DFT results

r2SCAN+rVV10 gives Co-doped antipolar orthorhombic Pbca Hf0.5Zr0.5O2 with 9.38% Co on the cation sites and 4.69% charge-compensating O vacancies on the O sites (zero pressure, one Zr15Hf14Co3O61 SQS) (remark: not checked against measurements) an energy relative to the polar orthorhombic Pca2_1 phase of -11.0 meV per formula unit.
RPBE + harmonic transition-state theory on rescaled r2SCAN geometries and vibrations gives B_i migration in Ru [No. 194] (along [001], the fastest diffusion direction) (remark: the same calculation in r2SCAN missed its lab check on diffusivities) a log10 of the diffusion coefficient in m²/s at 100 °C of -28.7, a log10 of the diffusion coefficient in m²/s at 400 °C of -18.7, a log10 of the diffusion coefficient in m²/s at 800 °C of -14.0, a diffusion activation energy Q (from the slope of the Arrhenius plot at 400 °C) of 1.67 eV and a log₁₀ of the diffusivity prefactor in m²/s at 400 °C of -6.2.
ωB97M-V//PBE0-D3(BJ) predicts that the gas-phase reaction CH3C(CH2)NCH2 → CH3CCH2 + CH2N (remark: not checked against measurements) has an enthalpy of reaction at 298 K of 355.8 kJ/mol.
RPBE on r2SCAN geometries predicts that Cu_i migration in ZrB2 [No. 191] (remark: not checked against measurements) has an in-plane migration barrier, (001) plane of 2.54 eV, a migration barrier in all three dimensions of 2.62 eV, a relative energy of the true interstitial configuration, referenced to the most stable configuration with the atom on a host site of 2.27 eV and an activation energy for migration as a true interstitial, with no stop on a host atom's site of 0.27 eV.
PBEsol predicts that TiO2 (rutile) ((100) film at 0% biaxial strain, space group I212121, the ideal rutile cell's axes) (remark: the same calculation in r2SCAN+rVV10 missed its lab check; its symmetry isn't settled; r2SCAN+rVV10 missed a lab check of how strain shifts anatase's soft mode; undoped rutile TiO2 comes out much too soft) has a soft-mode frequency along the a axis of 103 1/cm, a soft TO mode frequency for E ∥ b of 103 1/cm, a soft-mode frequency along the c axis of 73 1/cm, a proportion of the ionic dielectric response along a arising from the soft phonon of 0.38, a soft-mode fraction of the ionic dielectric tensor component ε_ion,bb of 0.61 and a relative weight of the soft mode in the phonon part of the permittivity (E ∥ c) of 0.99.
B3LYP-D4/C-PCM with no outer waters gives aqueous [Pd(OH)2(H2O)2] (square planar, singlet) a d(Pd–OH) of 1.974 Å and a Pd–OH₂ distance of 2.125 Å.
transition-state theory on optB88-vdW//r2SCAN+rVV10 gives the reaction [C4H10O3P]H* + HfI4 → [C4H10O3P]HfI3* + HI at a full inhibitor layer of butylphosphonic acid (bound by BuPO3H2 + OH* → PC4H10O3* + H2O; 3.3 per nm²) on a-HfO2 with a surface OH coverage of 6.7 per nm² (1.19 nm² slab cell, gas phase at 10 Pa) (remark: not checked against measurements; from a constrained structure, not a true saddle; one patch of a glass that a learned potential made; the top may be a constrained point on the way into the layer; with estimated vibrations) an activation energy of the reaction from the adsorbed state, from the local Arrhenius slope at 250 °C of 0.36 eV, a log10 of the rate constant from the adsorbed state in s⁻¹ at 250 °C of 8.6, a log10 of the backward rate constant (s⁻¹) at 250 °C of 7.6 and a log10 of the fraction of impinging molecules that react at 250 °C of -2.5.
ωB97M-V//ωB97X-D3(BJ) gives the process e⁻ + In(O2CH)2 → In(O2CH) + O2CH⁻ (dissociative attachment, gas phase) (remark: not checked against measurements) a thermochemical onset at 0 K of -1.27 eV.
r2SCAN gives monoclinic Hf0.5Zr0.5O2 (P21/c) with 6.25% of its metal sites occupied by Sn and 1.56% of its O sites empty, the vacancies being uncompensated (zero pressure, one Hf15Zr15Sn2O63 SQS) (remark: not checked against measurements) an energy relative to the polar orthorhombic Pca2_1 phase of -40.2 meV per formula unit.
r2SCAN+rVV10 gives the reaction MoO2Cl2 → MoOCl2* + O* on clean cobalt (0001) surface (0.84 nm² supercell) (remark: not checked against measurements; the product is barely a minimum) an energy of the adsorbed products relative to the separated reactants of -2.01 eV.
r2SCAN gives Si-terminated fluorite NiSi2(111) with one adsorbed Ni atom per cell (cut with its top layer 0.78 Å above the next (Ni) layer, 151 Å² surface cell) an average adsorbate–substrate Ni–Ni bond length of 2.55 Å and a mean length of the Si–Ni bonds joining the added atoms to the substrate of 2.25 Å.
LAK on r2SCAN geometries gives an O atom (bonded to 3 In and 1 Ga; 2.66 Å from the defect) at an O vacancy (charge 0; the missing O was bonded to 3 In; nearest metals In at 1.7 Å, In at 1.8 Å, In at 2.2 Å, In at 3.2 Å and Ga at 3.6 Å) in amorphous mixed oxide of indium, gallium and zinc in the atomic proportions 3:1:1 (remark: such values missed their lab check; a learned potential made the glass) a ¹⁷O C_Q of 2.39 MHz.
r2SCAN predicts that an O atom (bonded to 2 In and 1 Zn; 2.39 Å from the defect) at interstitial H (charge +1; as a hydroxyl; nearest metals Zn at 2.5 Å, Zn at 2.6 Å, In at 2.7 Å, In at 3.0 Å and Zn at 3.3 Å) in amorphous mixed oxide of indium, gallium and zinc in the atomic proportions 5:1:6 (remark: not checked against measurements; a learned potential made the glass; without the cell's charged background, about 0.2 eV higher per unit of positive charge; with the core hole its sign may differ) has a ΔE_B(O 1s, initial state) with respect to the pristine-film O average of -0.18 eV and an initial-state ΔBE(O 1s) vs. the same atom without the defect of 0.16 eV.
r2SCAN gives a Ga atom (neighbours O at 1.81, 1.81 and 1.86 Å; nearest metal Ga at 3.16 Å; 1.88 Å from the defect) with the most spin in its sphere at an O vacancy (charge +1; the missing O was bonded to 2 In and 1 Ga; nearest metals In at 1.7 Å, Ga at 1.9 Å, In at 2.3 Å, Ga at 3.7 Å and Ga at 3.7 Å) in am-InGaZnO4 (remark: a learned potential made the glass; this form is never the stable one in HSE06) a s contribution to the local spin moment in the PAW sphere of 0.044 electrons, an on-site p spin magnetisation within the PAW radius of 0.065 electrons and a net spin of d character in the atom's projector augmented-wave sphere of 0.013 electrons.
PBE0-D3(BJ)//ωB97X-D3(BJ) gives the gas-phase dissociative ionization e⁻ + IrCp(CO)(PF3) → Ir(CO)(PF3) + Cp⁺ + 2 e⁻ (remark: not checked against measurements) a thermochemical onset at 0 K of 12.57 eV.
r2SCAN+rVV10 predicts that the reaction Zr-O + H2O → Zr-OH + H-O of one molecule with one Zr-O bond in ZrO2 in non-crystalline form (in the final state, for one site chosen for a low-lying TS (bond length 2.01 Å, attacked Zr neighbors: 7 O, leaving O neighbors: 2 Zr, Zr–O–Zr angle: 150°)) (remark: a learned potential made the glass; other bonds change too; the molecule falls apart with next to no barrier; the attacked bond doesn't fully break) has a net atomic charge on the attacked Zr (Bader) of 2.70 e, a Bader charge q(O) of the leaving atom of -1.31 e, a Bader charge on the O atom of the molecule of -1.32 e and a QTAIM charge of the transferred H atom of 0.65 e.